First-principles data

WS (tungsten monosulfide) (space group No. 109) (in the NbS lattice) was studied in r2SCAN meta-GGA (remark: without LO-TO splitting), where its top optical phonon equals 361 cm-1.
Within HSE06 hybrid DFT, NiCoGe2Si2 (space group No. 160) is found to have a density of states within about 0.2 eV of the Fermi level of 0.154 states/eV per atom.